[CCSD(T)//ωB97X-D3(BJ)] unimolecular gas-phase decomposition of B(SiH3)2 to B(SiH3) + SiH3 (remark: not checked against measurements; a structure keeps a stray imaginary mode): BDE(0 K) = 3.16 eV
[ωB97M-V//ωB97X-D3(BJ)] unimolecular gas-phase decomposition of Sn(NH2)4 to Sn(NH2)3 + NH2 (remark: not checked against measurements): BDE(0 K) = 3.14 eV
[ωB97M-V//ωB97X-D3(BJ)] Cl atom loss from gaseous Zr(SiCl3)Cl3 to form Zr(SiCl3)Cl2 (remark: not checked against measurements): BDE(0 K) = 4.48 eV
[ωB97M-V//ωB97X-D3(BJ)] unimolecular gas-phase decomposition of W(C6H6)(CO)3 to W(CO)3 + C6H6 (remark: not checked against measurements): BDE(0 K) = 3.43 eV
[CCSD(T)//ωB97X-D3(BJ)] the gas-phase dissociation PhCN → Ph + CN, parent molecule: benzonitrile (remark: not checked against measurements): BDE(0 K) = 5.73 eV
[CCSD(T)//ωB97X-D3(BJ)] unimolecular gas-phase decomposition of Ga(SiH3)3 to Ga(SiH3)2 + SiH3 (remark: not checked against measurements): BDE(0 K) = 2.84 eV
[r2SCAN-D4//ωB97X-D3(BJ)] gas-phase dissociation W(NtBu)2 → W(NtBu) + NtBu (remark: not checked against measurements): BDE(0 K) = 5.52 eV
[PBE0-D3(BJ)//ωB97X-D3(BJ)] the gas-phase dissociation AsH2(NMe2) → AsH2 + NMe2 (remark: not checked against measurements): BDE(0 K) = 2.17 eV
[PBE0-D3(BJ)//ωB97X-D3(BJ)] H atom loss from gaseous Ti(O)H to form TiO (remark: not checked against measurements): BDE(0 K) = 2.38 eV
[B2GP-PLYP-D3(BJ)//ωB97X-D3(BJ)] gas-phase dissociation MoCp(NH2)2 → Mo(NH2)2 + Cp (remark: not checked against measurements; a ground state's spin is unsure): BDE(0 K) = 3.56 eV
[PBE0-D3(BJ)//ωB97X-D3(BJ)] Cl atom loss from gaseous MoCl(CO) to form Mo(CO) (remark: not checked against measurements): BDE(0 K) = 4.75 eV
[ωB97M-V//ωB97X-D3(BJ)] gas-phase dissociation Rh(acac) → Rh + acac, acac: acetylacetonato (remark: not checked against measurements; a ground state's spin is unsure; spin-contaminated; an atom's spin-orbit lowering may be too small): BDE(0 K) = 3.46 eV
[r2SCAN-D4//ωB97X-D3(BJ)] unimolecular gas-phase decomposition of FeF(CO)4 to FeF(CO)3 + CO (remark: not checked against measurements; a ground state's spin is unsure): BDE(0 K) = 1.24 eV
[PBE0-D3(BJ)//ωB97X-D3(BJ)] the gas-phase dissociation CFI3 → CI3 + F (remark: not checked against measurements): BDE(0 K) = 4.08 eV
[B2GP-PLYP-D3(BJ)//ωB97X-D3(BJ)] Cl atom loss from gaseous ZrCl2(OH)2 to form ZrCl(OH)2 (remark: not checked against measurements): BDE(0 K) = 5.08 eV
[CCSD(T)//ωB97X-D3(BJ)] Cl atom loss from gaseous SbO2Cl to form SbO2 (remark: not checked against measurements): BDE(0 K) = 2.68 eV